silicon, $\mathrm{Ir_{i}}$, charge 0, spin 1/2, about Cs symmetry, nucleus: Si with 4 Si at 2.35 to 2.36 Å, 8.12 Å from the atom with the most spin, mean of 2 alike
functional: HSE06 hybrid DFT
Voronoi spin population of the atom: 0.011 electrons
s-projected spin magnetization within the atom's PAW sphere: 0.001 electrons
p-projected spin magnetization within the atom's PAW sphere: 0.004 electrons

4H-SiC [P63mc], B on C's site, 4H polytype, charge 0, spin 1/2, on the quasi-cubic site of C, about C1 symmetry, nucleus: Si with 3 C at 1.87 to 1.90 Å and 1 B at 1.99 Å, 1.99 Å from the atom with the most spin
functional: r2SCAN on HSE06 geometries
Voronoi spin population of the atom: 0.077 electrons